crystal	system	theory	remark	result
a-HfO₂ with an OH site density of 6.7 sites/nm²	reaction [C6H6N]* + Hf(OiPr)4 → OiPr* + [C6H6N]Hf(OiPr)3 (Hf(OiPr)4 = tetraisopropoxohafnium) at a full inhibitor layer of aniline (bound by aniline + OH* → C6H6N* + H2O; 4.2 per nm²), in-plane cell area 1.19 nm², pressure of the gas 10 Pa	transition-state theory on HSE06-D3(BJ)//r2SCAN+rVV10	not checked against measurements; crowded by its periodic images; from a constrained structure, not a true saddle; one patch of a glass that a learned potential made; the separated products may be too high; with estimated vibrations	log10 of the site-normalised net rate (s⁻¹) at 150 °C, parallel reactions not considered -15.3; log10 of the site-normalised net rate (s⁻¹) at 250 °C, parallel reactions not considered -13.4; log10 of the site-normalised net rate (s⁻¹) at 350 °C, parallel reactions not considered -12.0
clean ruthenium (10-10) surface	reaction MoCl5 → MoCl4* + Cl* at a full inhibitor layer of aniline (bound by aniline → C6H6N* + ½ H2; 3.3 per nm²), in-plane cell area 0.92 nm², pressure of the gas 10 Pa	transition-state theory on rev-vdW-DF2//r2SCAN+rVV10	not checked against measurements; each molecule is taken to wait as the bound ion; its electronic state is in doubt; r2SCAN+rVV10's magnetism here may be an artefact; the adsorbed precursor is ionized, so this holds only at about one per cell; the inhibitors move aside, over an unknown barrier; the product can fall back, so it assumes a further step that takes 1 s; with estimated vibrations	log10 of the site-normalised net rate (s⁻¹) at 250 °C, parallel reactions not considered -11.2; log10 of the site-normalised net rate (s⁻¹) at 400 °C, parallel reactions not considered -10.6; log10 of the site-normalised net rate (s⁻¹) at 550 °C, parallel reactions not considered -11.3